When Hf2ZrTiO8 [C222] (+1% biaxial strain in the (001) plane) is calculated with PET-MAD-S 1.6+D3(BJ) (machine-learned potential), the mean atomic volume is 13 Å3/atom.
We ran MACE-MPA-0 (machine-learned potential) on TiReS3Se [P3m1] (remark: doubtful: it includes the strain energy of another functional's geometry) and found that its E_f is -0.6 eV atom⁻¹.
We ran PBE+D3(BJ) on trigonal In₃GaTeSe₃ [P3m1, no. 156] (shear strain of +2.25% between the [11-20] and [1-100] directions) and found that its strain energy is 1.014 meV atom⁻¹ and its shear component of the stress tensor is 0.485 GPa.
We ran DFT-PBE on tetragonal NaLaHf₂O₆ [I-42m, no. 121] (remark: doubtful) and found that its conduction-band effective mass is 1.44 m0.
We ran DFT-PBE on monoclinic PdNiGe₂ [P2₁/c, no. 14] (biaxially strained by +3% in the (001) plane) and found that its mean atomic volume is 16 Å3/atom.
When orthorhombic PbPt₃S₄ [Pmmm, no. 47] is calculated with MS2, the DOS within ~0.2 eV of EF is 0.413 states/eV per atom.
When a two-dimensional (2D) nanosheet of WMoS₂Te₂ (+3% in-plane biaxial strain) is calculated with vdW-DF-cx, the CBM depth below vacuum is 4.3 eV.
When rhombohedral InBSb₂ [R3m, no. 160] is calculated with DFT-PBE, the frequency of the lowest Γ-point optical mode (negative values denote imaginary frequencies) is 38.76 cm^-1.
We ran vdW-DF-cx on hexagonal boron nitride (biaxially strained by -1.2% in the (0001) plane) (remark: doubtful) and found that its mh* (harmonic average over directions) is 0.882 m0.
We ran r2SCAN+D3(BJ) on a two-dimensional (2D) nanosheet of ScAsSe₂Te and found that its frequency of the lowest Γ-point optical mode (negative values denote imaginary frequencies) is 41.22 cm^-1.
We ran HSE06@PBE on rhombohedral NaLiTaNbO₆ [R3, no. 146] (uniaxial [0001] strain of +2.4%) and found that its calculated electronic band gap is 6.2 eV.
We ran DFT-PBE on orthorhombic GeSc₂Se₂Te₂ [Imm2, no. 44] (uniaxial [001] strain of -2.4%) and found that its calculated minimum direct band gap is 0.370 eV.
We ran PET-OMat-S+D3(BJ) (machine-learned potential) on hexagonal tungsten disulphide [P6₃/mmc, no. 194] (biaxially strained by -2% in the (0001) plane) and found that its frequency of the lowest Γ-point optical mode (negative values denote imaginary frequencies) is 22.31 cm^-1.
We ran DFT-PBE on orthorhombic MoIrCoNi [Pmmm, no. 47] and found that its DOS within ~0.2 eV of EF is 1.113 states/eV per atom and its average Fermi velocity is 2.308 10⁵ m/s.
When orthorhombic MoRu₂IrO₈ [Cmm2, no. 35] is calculated with revTPSS (remark: doubtful: it includes the strain energy of another functional's geometry), the E_f is -1.1 eV atom⁻¹.
When trigonal GaAlN₂ [P3m1, no. 156] (biaxially strained by +1.5% in the (0001) plane) is calculated with revPBE+D3(BJ), the mh* (harmonic average over directions) is 0.626 m0.